Simulation summary

According to r2SCAN ΔSCF on r2SCAN+rVV10 geometries, an F atom (in C5HF6O2; bonded to C; one of 6 alike) of reacted hexafluoroacetylacetone (enol) (split into C5HF6O2 (on Al) and H (on O)) on bare alpha-Al$_2$O$_3$ (0001) (coverage 0.73 per nm²) (remark: not checked against measurements; other products may be lower) has a F 1s binding energy shift relative to F bonded to C in gas-phase hexafluoroacetylacetone (1.34 Å from its heavy neighbor) of -0.63 eV, an initial-state part of the F 1s shift (relative to F bonded to C in gaseous Hhfac, 1.34 Å from its heavy neighbour) of 0.12 eV and a final-state (screening) part of the F 1s shift (relative to F bonded to C in gaseous Hhfac, 1.34 Å from its heavy neighbour) of -0.75 eV.
According to r2SCAN ΔSCF on r2SCAN+rVV10 geometries, an F atom (bonded to Hf of the surface; accepting an H bond from O) of reacted HF (split into F (on Hf) and H (on O)) on pristine monoclinic HfO$_2$($\bar{1}$11) (coverage 0.76 per nm²) (remark: not checked against measurements; other products may be lower) has a chemical shift ΔE$_b$ of the fluorine 1s binding energy relative to fluorine bonded to hydrogen in HF vapour of -5.13 eV, a F 1s CLS in the initial-state approximation, relative to F bonded to H in isolated HF molecules of -1.47 eV and a final-state contribution to the F 1s core-level shift relative to F bonded to H in gas-phase HF of -3.66 eV.